DFT results

With r2SCAN ΔSCF on HSE06 geometries, we obtain for an added F atom (bonded to 1 Sn at 2.10 Å, 1 Ga at 2.12 Å and 1 Zn at 2.18 Å; 5.9 Å into the amorphous InGaZnO4 from the interface) at Sn on Ga's site with added F (charge 0; 5.0 Å into the amorphous InGaZnO4 from the interface) in a stack of a-SiO₂-coated a-InGaZnO₄ (model structure 2) (remark: atoms' shifts narrowly missed their lab check; one small model of the interface) a F 1s photoelectron binding energy E_b (from the a-InGaZnO₄ valence-band top, scale anchored to one experimental line) of 683.03 eV.
With r2SCAN ΔSCF on r2SCAN+rVV10 geometries, we obtain for an F atom (in F4HMoO; bonded to Mo; accepting an H bond from O; one of 4 alike) of the adsorbed product of the step O-MoF5* + H2O → O-MoF4(OH)* + HF (earlier: MoF6 binds at O-H and loses F as HF) on amorphous InGaZnO₄ bearing 6.9 OH groups per square nanometer (adsorbate coverage of 0.86 per nm²) (remark: its lab check passed, but had no case like this; one small patch, and a learned potential made the glass; the surface is metastable, as it has a lower form; the product may have lower forms) a binding energy E_b of the fluorine 1s level with respect to the vacuum level of the surface without adsorbates (calibrated to one measured line) of 689.47 eV.
Calculations on a surface F atom (bonded to Hf; accepting an H bond from O; 1.7 Å below the adsorbate-free surface's top heavy atom) beside intact adsorbed H2O2 on amorphous HfO2 with 6.7 F per nm² (coverage 0.84 per nm²) with PBEsol ΔSCF on r2SCAN+rVV10 geometries (remark: its lab check passed, but had no case like this; one small patch, and a learned potential made the glass; the surface is metastable, as it has a lower form; a bond of the surface opens) yield a binding energy E_b of the fluorine 1s level with respect to the vacuum level of the surface without adsorbates (calibrated to one measured line) of 690.95 eV.
With HSE06 ΔSCF on r2SCAN+rVV10 geometries, we obtain for a surface F atom (bonded to Al, and to Hf of the adsorbate; 0.2 Å below the adsorbate-free surface's top heavy atom; one of 2 alike) beside intact adsorbed Hf(NMe2)4 on AlN(0001), with three F for every four top Al atoms (coverage 1.00 per nm²) (remark: its lab check passed, but had no case like this; the slab has an unscreened polarization field; partly dissociated, with a bond stretched by over 18%; the slab's own field lowers the top's lines by roughly 0.55 eV against the substrate's; a bond of the surface opens) a binding energy E_b of the fluorine 1s level with respect to the vacuum level of the surface without adsorbates (calibrated to one measured line) of 692.24 eV.
Calculations on an added F atom (bonded to 1 Al at 1.76 Å and 1 In at 2.34 Å with an angle of 121°; 0.7 Å into the amorphous InGaZnO4 from the interface) at an O vacancy with added H and F (charge +2; 0.6 Å into the amorphous InGaZnO4 from the interface) in a stack of a-Al₂O₃/a-InGaZnO₄ stack with r2SCAN ΔSCF on HSE06 geometries (remark: atoms' shifts narrowly missed their lab check; one small model of the interface; includes a wider rearrangement of the stack; an unsure alignment) yield a F 1s photoelectron binding energy E_b (from the a-InGaZnO₄ valence-band top, scale anchored to one experimental line) of 684.40 eV.
Calculations on an F atom (bonded to Si of the surface) of reacted hexafluorobutadiene (split into C2F3 (on N and Si), C2F2 (on N and Si) and F (on Si)) on clean β-Si₃N₄(0001) surface (adsorbate coverage of 0.67 per nm²) with r2SCAN ΔSCF on r2SCAN+rVV10 geometries (remark: its lab check passed, but had no case like this; the surface is metastable, as it has a lower form; other products may be lower) yield a binding energy E_b of the fluorine 1s level with respect to the vacuum level of the surface without adsorbates (calibrated to one measured line) of 691.53 eV.
With PBEsol ΔSCF on HSE06 geometries, we obtain for an added F atom (bonded to 2 Al at 1.90 to 1.91 Å with an angle of 169°; 2.9 Å into the amorphous Al2O3 from the interface) at an O vacancy with added 2 F (charge 0; 1.8 Å into the amorphous Al2O3 from the interface) in a stack of a-Al₂O₃/a-SiO₂ stack (remark: atoms' shifts narrowly missed their lab check; one small model of the interface; includes a wider rearrangement of the stack) a F 1s photoelectron binding energy E_b (from the a-Al₂O₃ valence-band top, scale anchored to one experimental line) of 684.86 eV.
With HSE06 ΔSCF on r2SCAN+rVV10 geometries, we obtain for an F atom (in F5W; bonded to W; F-W 1.89 Å) of the adsorbed product of the step O-H* + WF6 → O-WF5* + HF on hydroxylated bixbyite In2O3(111), with 3.4 bridging OH per nm² (coverage 0.56 per nm²) (remark: its lab check passed, but had no case like this; the product may have lower forms; less sure, as electrons probably drifted into a level that the hole pulls down) a binding energy E_b of the fluorine 1s level with respect to the vacuum level of the surface without adsorbates (calibrated to one measured line) of 689.67 eV.